The reaction N-H* + ZnEt2 → N-ZnEt* + C2H6 (first ligand exchange) on AlN(10-10), with one NH2 on each top Al and one H on each top N (0.93 nm² cell) was studied in transition-state theory on HSE06-D3(BJ)//r²SCAN+rVV10 (remark: r2SCAN+rVV10 missed its lab check on barriers), where its log₁₀ of the first-order rate constant for reaction from the adsorbed state, in s⁻¹, at 100 °C equals 5.1, its log₁₀ of the first-order rate constant for reaction from the adsorbed state, in s⁻¹, at 200 °C equals 6.6, its log₁₀ of the first-order rate constant for reaction from the adsorbed state, in s⁻¹, at 300 °C equals 7.6 and its log₁₀ of the first-order rate constant for reaction from the adsorbed state, in s⁻¹, at 400 °C equals 8.3.